Q: What does HISS give for H substituting for O in scheelite-type SrMoO4 [I41/a] (12.5% H) (remark: doubtful)?
A: The theoretical widest band gap in the vicinity of the Fermi level is 3.197 eV.

Task: estimate the LAK result for Sn substituting for Al (site 1 of 2) in Al4AsSb3 [I-42m] (1 in 16).
Answer: theoretical widest band gap in the vicinity of the Fermi level 1.021 eV and theoretical energy separation between the highest filled and lowest empty states 0.000 eV

Q: What does HSE06 give for a neutral mercury-site vacancy in ZrHgS₂ [R3̄m] (28-site supercell)?
A: The theoretical widest band gap in the vicinity of the Fermi level is 0.277 eV and the theoretical energy separation between the highest filled and lowest empty states is 0.277 eV.

Q: What does HISS+SOC give for a hydrogen-on-fluorine substitution in ordered Ba₀.₅Sr₀.₅AgTeF [P4mm] (1 out of 8)?
A: The theoretical widest band gap in the vicinity of the Fermi level is 2.516 eV and the theoretical energy separation between the highest filled and lowest empty states is 2.516 eV.